Calculated properties

LDA predicts that Pb₂RuTaO₆ (P4/mmm) (uniaxial strain ∥ [001]: +1%) has an electronic density of states near the Fermi level (within about 0.2 eV) of 0.361 states/eV per atom, a spin polarization near the Fermi level of -22.36 % and a largest local spin magnetic moment μ_spin of 0.573 μB.
rSCAN gives LaPdInGa (Cmmm) (using the LaNiInGa cell parameters) an electronic density of states near the Fermi level (within about 0.2 eV) of 0.589 states/eV per atom.
PBE gives Mo₆CoIr (Pm3̄) an electronic density of states near the Fermi level (within about 0.2 eV) of 1.228 states/eV per atom, a spin polarization near the Fermi level of -11.48 % and a largest local spin magnetic moment μ_spin of 1.187 μB.
PBEsol gives a nanosheet of TaMoSe₄ (uniaxially strained in-plane by +1%, normal to a shortest lattice vector) an electronic density of states near the Fermi level (within about 0.2 eV) of 0.606 states/eV per atom, a strain-induced change in total energy of 0.687 meV atom⁻¹ and a uniaxial stress (tension positive) of 0.925 N/m.
PBE predicts that NiSi (Pmmn) has an electronic density of states near the Fermi level (within about 0.2 eV) of 0.289 states/eV per atom and a Fermi-surface average of vF of 5.718 10⁵ m/s.
LDA predicts that HfSSe (R3m) (using the MoSSe cell parameters) has an electronic density of states near the Fermi level (within about 0.2 eV) of 0.641 states/eV per atom and a Fermi-surface average of vF of 3.046 10⁵ m/s.
PBE gives Nb₃Al₅ (Pmmm) (biaxial ε∥ = +1.5%, (001) plane) an electronic density of states near the Fermi level (within about 0.2 eV) of 0.540 states/eV per atom.
PBE gives LiRu₂Tl (I4/mmm) an electronic density of states near the Fermi level (within about 0.2 eV) of 1.117 states/eV per atom, a Fermi-surface average of vF of 3.847 10⁵ m/s, a spin polarization near the Fermi level of -12.76 % and a largest local spin magnetic moment μ_spin of 1.034 μB.
LDA predicts that CuCo2Ge2 (Pmma) (+1.6% biaxial strain in the (100) plane) has an electronic density of states near the Fermi level (within about 0.2 eV) of 0.722 states/eV per atom, a spin polarization near the Fermi level of -7.36 % and a largest local spin magnetic moment μ_spin of 0.148 μB.
TPSS gives KSrWNbO6 (F-43m) an electronic density of states near the Fermi level (within about 0.2 eV) of 0.234 states/eV per atom.
PBE predicts that InAuP₂ (P4̄m2) has an electronic density of states near the Fermi level (within about 0.2 eV) of 0.230 states/eV per atom and a Fermi-surface average of vF of 6.100 10⁵ m/s.
PBE predicts that CsSc₂P₂ (I4/mmm) has an electronic density of states near the Fermi level (within about 0.2 eV) of 0.648 states/eV per atom.
PBEsol predicts that MgCuSnGeO₆ (R3) has an electronic density of states near the Fermi level (within about 0.2 eV) of 0.406 states/eV per atom, a spin polarization near the Fermi level of -99.95 % and a largest local spin magnetic moment μ_spin of 0.619 μB.
r²SCAN gives RuPd₂NiGe₂ (P4̄m2) (biaxial ε∥ = +1%, (001) plane) an electronic density of states near the Fermi level (within about 0.2 eV) of 0.698 states/eV per atom, a strain-induced change in total energy of 1.372 meV atom⁻¹ and an average of the two in-plane principal stresses (tension taken as positive) of 1.579 GPa.
PBEsol predicts that MnNi2Zn (Pmmm) has an electronic density of states near the Fermi level (within about 0.2 eV) of 0.418 states/eV per atom, a Fermi-surface average of vF of 4.686 10⁵ m/s, a spin polarization near the Fermi level of 6.57 % and a largest local spin magnetic moment μ_spin of 3.559 μB.
GFN1-xTB (tight binding) gives a sheet of NbSSe (+4.5% uniaxial strain in its plane, at right angles to a shortest lattice vector) an electronic density of states near the Fermi level (within about 0.2 eV) of 1.514 states/eV per atom, a strain-induced change in total energy of 7.126 meV atom⁻¹ and a uniaxial stress (tension positive) of 1.616 N/m.
PBEsol gives PtGe₄Se₃Te₂ (R3m) an electronic density of states near the Fermi level (within about 0.2 eV) of 0.575 states/eV per atom.
PBEsol gives TiNbSi₂ (Immm) (biaxial ε∥ = +1%, (001) plane) an electronic density of states near the Fermi level (within about 0.2 eV) of 0.476 states/eV per atom, a Fermi-surface average of vF of 5.430 10⁵ m/s, a strain-induced change in total energy of 1.633 meV atom⁻¹ and an average of the two in-plane principal stresses (tension taken as positive) of 1.825 GPa.
LDA predicts that TiGe (P63/mmc) (started as P63/mmc) has an electronic density of states near the Fermi level (within about 0.2 eV) of 0.251 states/eV per atom and a Fermi-surface average of vF of 3.363 10⁵ m/s.
WC predicts that Cr₂HfZrN₄ (P2/m) (using the Cr₂HfTiN₄ cell parameters) has an electronic density of states near the Fermi level (within about 0.2 eV) of 0.215 states/eV per atom, a spin polarization near the Fermi level of -83.05 % and a largest local spin magnetic moment μ_spin of 2.010 μB.
MS2 gives C54-TiSi₂ an electronic density of states near the Fermi level (within about 0.2 eV) of 0.347 states/eV per atom.
PBE gives Ti₃InN₄ (Pm3̄m) an electronic density of states near the Fermi level (within about 0.2 eV) of 0.481 states/eV per atom, a modulus of rigidity (Hill average) of 139.1 GPa, an E_VRH of 349.0 GPa, an elastic stiffness c12 of 143.4 GPa, an elastic stiffness c44 of 137.7 GPa and a Poisson's ratio (Hill) of 0.255.
PBEsol predicts that EuMg2Bi2 (P-3m1) has an electronic density of states near the Fermi level (within about 0.2 eV) of 0.853 states/eV per atom, a spin polarization near the Fermi level of 98.27 % and a largest local spin magnetic moment μ_spin of 6.635 μB.
PBE gives InGaO₃ (R3m) (using the InAlO₃ cell parameters) (remark: doubtful) an electronic density of states near the Fermi level (within about 0.2 eV) of 0.141 states/eV per atom.